Crystal; Case; Functional; Remark; Result
carbon substituted for silicon at the (101) twin boundary in MnP-structured NiSi; 1.01 nm² per solute atom; RPBE; "not checked against measurements; the fracture surfaces are metastable"; Rice-Wang change in the work of separation per solute atom (negative if embrittling) (solute at its most stable site on either fracture surface) -1.01 eV
Mg at the coincidence interface of Rh(111) with Ti-terminated TiN(111); one solute atom per 1.00 nm², matched at 16:13 surface cells, rotated by 13.9°, TiN strained by -0.4% and -0.4%; RPBE; "the same calculation in r2SCAN missed its lab check; an idealized interface, with no sites tried inside the TiN; the conductor would break within itself first"; Rice-Wang change in the work of separation per solute atom (negative if embrittling) (solute on the Rh fracture surface) -0.50 eV
Co at the [0001] Σ13 (31-40) symmetric tilt grain boundary in hcp Ru; 0.83 nm² per solute atom; DFT (r2SCAN); "only its sign was checked against measurements; the host has moments that may be an artifact"; "Rice-Wang change in the work of separation per solute atom (negative if embrittling) (solute at its most stable site on either fracture surface) -0.22 eV; change in the work of separation per area (solute at its most stable site on either fracture surface) -0.04 J/m²"
interstitial N at the coincidence interface of Al3Sc(111) with Ti(0001); one solute atom per 0.87 nm², matched at 1:4 surface cells, rotated by 0°, Ti strained by -1.6% and -1.6%; RPBE; "the same calculation in r2SCAN missed its lab check; an idealized interface, with no sites tried inside the Ti; a lower, rearranged form isn't counted; the conductor would break within itself first"; Rice-Wang change in the work of separation per solute atom (negative if embrittling) (solute on the Ti fracture surface) -0.94 eV
interstitial O at the coincidence interface of NiAl(110) with bcc Ta(110); interfacial solute density of one atom per 0.70 nm², 2:3 surface cells in coincidence at 0°, tantalum layer strained by 0.1% and 0.1%; DFT (r2SCAN); "this method missed its lab check; an idealized interface, with no sites tried inside the Ta; the conductor would break within itself first"; "Rice-Wang change in the work of separation per solute atom (negative if embrittling) (solute on the Ta fracture surface) -0.92 eV; change in the work of separation per area (solute on the Ta fracture surface) -0.21 J/m²"
S at the Cu(111)/TiN(111) coincidence interface with Ti-terminated TiN; solute coverage 1 atom per 0.66 nm², 4:3 coincidence cell, 30° rotation, TiN strained -2.4% and -2.4%; DFT (r2SCAN); "this method missed its lab check; an idealized interface, with no sites tried inside the TiN; the conductor would break within itself first"; "Rice-Wang change in the work of separation per solute atom (negative if embrittling) (solute on the Cu fracture surface) -1.05 eV; change in the work of separation per area (solute on the Cu fracture surface) -0.25 J/m²"
interstitial F at the coincidence interface of C54 TiSi2(001) with Ru(0001); one solute per 0.79 nm² of interface, 1:3 commensurate surface cells, twist angle 29.9°, in-plane strains of 2% and 1.4% in Ru, axes chosen so that a < b < c; RPBE; "the same calculation in r2SCAN missed its lab check; an idealized interface, with no sites tried inside the Ru; the conductor would break within itself first"; Rice-Wang change in the work of separation per solute atom (negative if embrittling) (solute on the Ru fracture surface) -2.62 eV
N segregated at the Σ3 (112)[1-10] symmetric tilt grain boundary in fcc Cu; 0.63 nm² per solute atom; DFT-PBEsol; only its sign in r2SCAN was checked against measurements; Rice-Wang change in the work of separation per solute atom (negative if embrittling) (solute at its most stable site on either fracture surface) -0.86 eV
P at the fcc Rh Σ7 (321)[-111] symmetric tilt GB; 0.81 nm² per solute atom; DFT-PBEsol; only its sign in r2SCAN was checked against measurements; Rice-Wang change in the work of separation per solute atom (negative if embrittling) (solute left where the cleavage finds it) -0.90 eV
Mn at the fcc Ir Σ7 (321)[-111] symmetric tilt GB; 0.83 nm² per solute atom; RPBE; only its sign in r2SCAN was checked against measurements; Rice-Wang change in the work of separation per solute atom (negative if embrittling) (solute at its most stable site on either fracture surface) -0.58 eV
oxygen solute at the Σ9 (221)[1-10] coincidence-site-lattice symmetric tilt boundary in bcc molybdenum; 0.89 nm² per solute atom; DFT-PBEsol; only its sign in r2SCAN was checked against measurements; Rice-Wang change in the work of separation per solute atom (negative if embrittling) (solute at its most stable site on either fracture surface) -1.13 eV
interstitial B at the (211) twin boundary in θ-CuAl2; 0.74 nm² per solute atom; DFT-PBEsol; not checked against measurements; Rice-Wang change in the work of separation per solute atom (negative if embrittling) (solute at its most stable site on either fracture surface) 0.29 eV
interstitial O at the metastable form of the coincidence interface of Al-terminated θ-CuAl2(001) with N-terminated WC-type TaN(0001); solute coverage 1 atom per 1.08 nm², 3:15 coincidence cell, 15° rotation, TaN strained 0.1% and -3.7%; DFT (r2SCAN); "this method missed its lab check; an idealized interface, with no sites tried inside the TaN; the clean interface may be only metastable; a lower structure may exist; the fracture surfaces are metastable; the host has moments that may be an artifact; the conductor would break within itself first"; "Rice-Wang change in the work of separation per solute atom (negative if embrittling) (solute on the CuAl2 fracture surface) 0.20 eV; change in the work of separation per area (solute on the CuAl2 fracture surface) 0.03 J/m²"
H at the Cu(111)/C-terminated 3C-SiC(-1-1-1) coincidence interface; solute coverage 1 atom per 0.72 nm², 13:9 coincidence cell, 13.9° rotation, SiC strained -1.4% and -1.4%; DFT (r2SCAN); "this method missed its lab check; an idealized interface, with no sites tried inside the SiC; includes a transfer of charge that parted faces wouldn't have"; "Rice-Wang change in the work of separation per solute atom (negative if embrittling) (solute on the SiC fracture surface) -2.02 eV; change in the work of separation per area (solute on the SiC fracture surface) -0.45 J/m²"
H at the Ir(111)/α-quartz SiO₂(0001) coincidence interface with O-terminated SiO₂; solute coverage 1 atom per 0.83 nm², 13:4 coincidence cell, 13.9° rotation, SiO₂ strained -0.4% and -0.4%; RPBE; "the same calculation in r2SCAN missed its lab check; an idealized interface, with no sites tried inside the SiO2; the partner has distorted; the fracture surfaces are metastable; the bare oxygen-rich face may have a lower form"; Rice-Wang change in the work of separation per solute atom (negative if embrittling) (solute on the Ir fracture surface) 0.70 eV
S replacing Ni at the Σ5 (310) symmetric tilt boundary about [001] in fluorite-structured NiSi₂; 0.92 nm² per solute atom; DFT-PBEsol; "not checked against measurements; the fracture surfaces are metastable; the cut leaves faces that lie above the crystal's plain ones"; Rice-Wang change in the work of separation per solute atom (negative if embrittling) (solute left where the cleavage finds it) 0.56 eV
Cu_Ir at the Σ5 (310)[001] STGB of CsCl-type IrAl; 0.85 nm² per solute atom; DFT (r2SCAN); not checked against measurements; "Rice-Wang change in the work of separation per solute atom (negative if embrittling) (solute left where the cleavage finds it) -0.14 eV; change in the work of separation per area (solute left where the cleavage finds it) -0.03 J/m²; free-surface segregation energy from a substitutional site in bulk IrAl (negative if bound) (solute left where the cleavage finds it) -0.58 eV"
Mn solute at the CSL-matched Cu(111)‖Ti(0001) interface; interfacial solute density of one atom per 0.66 nm², 4:3 surface cells in coincidence at 30°, titanium layer strained by -0.6% and -0.6%; RPBE; "the same calculation in r2SCAN missed its lab check; an idealized interface, with no sites tried inside the Ti; the conductor would break within itself first"; Rice-Wang change in the work of separation per solute atom (negative if embrittling) (solute on the Cu fracture surface) 0.10 eV
Cl substituting for Mo at the metastable form of the coincidence interface of tetragonal MoSi2(110) with O-terminated α-quartz SiO2(0001); one solute atom per 1.59 nm², matched at 9:7 surface cells, rotated by 19°, SiO2 strained by 4.4% and 4%; DFT (r2SCAN); "this method missed its lab check; an idealized interface, with no sites tried inside the SiO2; the partner has distorted; the clean interface may be only metastable; a lower, rearranged form isn't counted; the host has moments that may be an artifact; the conductor would break within itself first; the fracture surfaces are metastable; the bare oxygen-rich face may have a lower form"; "Rice-Wang change in the work of separation per solute atom (negative if embrittling) (solute on the MoSi2 fracture surface) -1.32 eV; change in the work of separation per area (solute on the MoSi2 fracture surface) -0.13 J/m²"
C-decorated coherent Rh(111)/Ru(0001) interface; interfacial solute density of one atom per 0.75 nm², 1:1 surface cells in coincidence at 0°, ruthenium layer strained by -0.6% and -0.6%; DFT (r2SCAN); "this method missed its lab check; an idealized interface, with no sites tried inside the Ru; the host has moments that may be an artifact; the conductor would break within itself first"; "Rice-Wang change in the work of separation per solute atom (negative if embrittling) (solute on the Rh fracture surface) -0.67 eV; change in the work of separation per area (solute on the Rh fracture surface) -0.14 J/m²"
P substituting for Al at the Σ9 (221)[1-10] symmetric tilt grain boundary in CsCl-type NiAl; one solute atom per 0.74 nm²; RPBE; "not checked against measurements; the cut leaves faces that lie above the crystal's plain ones"; Rice-Wang change in the work of separation per solute atom (negative if embrittling) (solute at its most stable site on either fracture surface) -0.99 eV
O interstitial located at the Sigma 11 (113)[1-10] symmetric tilt boundary in fluorite CoSi₂; 0.94 nm² per solute atom; DFT (r2SCAN); "not checked against measurements; the host has moments that may be an artifact; the fracture surfaces are metastable"; "Rice-Wang change in the work of separation per solute atom (negative if embrittling) (solute at its most stable site on either fracture surface) -1.75 eV; change in the work of separation per area (solute at its most stable site on either fracture surface) -0.30 J/m²; free-surface segregation energy from an interstitial site in bulk CoSi2 (negative if bound) (solute at its most stable site on either fracture surface) -2.91 eV"
Mn at the Ru(0001)/TiN(111) coincidence interface with N-terminated TiN; solute coverage 1 atom per 1.01 nm², 16:13 coincidence cell, 13.9° rotation, TiN strained 0.3% and 0.3%; RPBE; "the same calculation in r2SCAN missed its lab check; an idealized interface, with no sites tried inside the TiN"; Rice-Wang change in the work of separation per solute atom (negative if embrittling) (solute on the Ru fracture surface) 0.47 eV
S on the Ti site at the (101) twin boundary in C54 TiSi₂; 1 solute atom per 0.80 nm², axes chosen with a < b < c; DFT (r2SCAN); "not checked against measurements; the host has moments that may be an artifact"; "Rice-Wang change in the work of separation per solute atom (negative if embrittling) (solute at its most stable site on either fracture surface) -4.52 eV; change in the work of separation per area (solute at its most stable site on either fracture surface) -0.90 J/m²; free-surface segregation energy from a substitutional site in bulk TiSi2 (negative if bound) (solute at its most stable site on either fracture surface) -4.91 eV"